Calculated properties

We ran r2SCAN on MgTe6O13 (space group #148) and found that its modulus of rigidity is 35.1 GPa and its modulus of elasticity in tension is 84 GPa.

We ran r²SCAN+rVV10 on K3Cu3P2 (space group R-3m) and found that its modulus of rigidity is 15 GPa and its modulus of elasticity in tension is 39 GPa.

We ran r²SCAN+rVV10 on NaCl-type barium polonide and found that its modulus of rigidity is 17 GPa and its modulus of elasticity in tension is 43 GPa.

We ran r2SCAN on Fe2VSi (space group Fm-3m) and found that its modulus of rigidity is 132 GPa and its modulus of elasticity in tension is 326 GPa.